PET-MAD-S 1.6 (machine-learned potential) gives LiBi$_{2}$NbO$_{6}$ in R3 (R3 chemical order, 67% hetero-pairs) (remark: doubtful: a label or description may not fit the structure that was computed) a volume of 13.7 Å³/atom.
r²SCAN gives HfZrPt2AlBi in I-4 (+2% uniaxial strain parallel to [001]) a hole mass (harmonic mean over directions) of 0.514 m_e, an energy relative to the unstrained cell of 3.729 meV/atom and a uniaxial stress, positive in tension of 2.802 GPa.
SevenNet-l3i5 (machine-learned potential) predicts that V$_{6}$AgSe$_{8}$ in R$\bar{3}$ has a shear modulus (Hill average) of 18.11 GPa, a Young's modulus (Hill average) of 49.52 GPa, an elastic constant C11 of 76.81 GPa, an elastic constant C12 of 43.87 GPa, an elastic constant C13 of 47.50 GPa and an elastic constant C33 of 156.9 GPa.
BEEF-vdW gives CoPt$_{2}$Cu in P4/mmm a density of states within about 0.2 eV of the Fermi level of 0.787 states/eV per atom, a mean Fermi velocity of 4.042 10⁵ m/s, a spin polarisation near the Fermi level of -49.98 %, a shear modulus (Hill average) of 81.87 GPa, a Young's modulus (Hill average) of 214.0 GPa and an elastic constant C11 of 331.7 GPa.
PET-OMat-S (machine-learned potential) gives CsK$_{2}$TlCl$_{4}$ in P2/m (+1.5% isotropic strain within the (010) plane) a volume of 36.5 Å³/atom.
MACE-MPA-0+D3(BJ) (machine-learned potential) predicts that BaLaPSe in R3m (remark: without LO-TO splitting) has a highest zone-center phonon of 224 cm-1.
TPSS gives LiYO$_{2}$ in P4/nmm an onset of strong absorption (10 per μm) of 5.210 eV, a reflectance at 589 nm of 11.55 %, a refractive index at 589 nm of 2.030, an extinction coefficient at 589 nm of 0.012, a refractive index at 193 nm of 2.324 and an extinction coefficient at 193 nm of 0.625.
G0W0+BSE gives orthorhombic-I zirconium(IV) oxide a refractive index at 589 nm with excitons of 2.275. As measured, ZrO2 (phase not stated) has a refractive index of 2.2 (mean index).
DFT-LDA predicts that Y$_{2}$Cu$_{4}$Sb$_{5}$ in I4/mmm (remark: doubtful: it includes the strain energy of another functional's geometry) has a formation energy of -0.42 eV/atom.
HSE predicts that MnZr3O8 in R-3m has an onset of strong absorption (10 per μm) of 3.764 eV, a reflectance at 589 nm of 19.31 %, a refractive index at 589 nm of 2.568, an extinction coefficient at 589 nm of 0.000, a refractive index at 193 nm of 2.737 and an extinction coefficient at 193 nm of 1.291.
GGA-PBEsol predicts that Ba$_{2}$MgSO$_{6}$ in Fm$\bar{3}$m has a volume of 11.7 Å³/atom.
PET-OMat-S (machine-learned potential) gives Ta$_{2}$Nb$_{2}$C$_{5}$ in Cm (-2.4% isotropic strain within the (001) plane) an energy relative to the unstrained cell of 25.78 meV/atom and a mean in-plane stress, positive in tension of -14.57 GPa.
GGA-PBEsol predicts that Pt5NiZn4 in P4/mmm has a magnetic moment of 0.07 μB/atom.
r²SCAN gives InAl$_{5}$As$_{4}$P$_{2}$ in P3m1 (under 4 GPa) an onset of strong absorption (10 per μm) of 3.279 eV, a reflectance at 589 nm of 27.18 %, a refractive index at 589 nm of 3.178, an extinction coefficient at 589 nm of 0.000, a refractive index at 193 nm of 1.634 and an extinction coefficient at 193 nm of 2.884.
GGA-PBEsol predicts that Au$_{6}$Si$_{2}$O$_{7}$ in P2/c has a formation energy of -0.84 eV/atom.
HSE predicts that Ga2B4N5As in P3m1 (remark: doubtful: it includes the strain energy of another functional's geometry) has a formation energy of 0.14 eV/atom.